formula & space group & case & theory & remark & surface energy [J m-2] \\
\hline
NiIrSi(1 1 0) slab & No. 216 & 7.7 Å slab & PET-OMat-S (machine-learned potential) & - & 2.01 \\
AlIrMo(1 0 0) slab & No. 74 & 13.7 Å slab & GGA-PBEsol & - & 1.97 \\
ZnCdMgS3(10-10) slab & No. 186 & 3.4 Å slab & GGA-PBEsol & - & 0.57 \\
Al3Ag3Co2(0 1 0) slab & No. 8 & 4.3 Å slab & HSE03 & doubtful: it includes the strain energy of another functional's geometry & 1.30 \\